In5Sn6 (C2/m) was studied in r2SCAN+rVV10, where its net magnetic moment equals 0.00 μB/atom.

Within r2SCAN+rVV10, C2N2S (Cmce) is found to have a density of 1.46 g/cm³, an energy above competing phases of 674 meV/atom and a cohesive energy of 4.96 eV/atom.

CaHf2N3 (P-3m1) was studied in DFT (r2SCAN), where its volume equals 12.5 Å³/atom.

Within r2SCAN+rVV10, a (3 1 -1) slab of Ba₃SeO₆ (C2/m) is found to have a surface energy of 0.82 J/m2.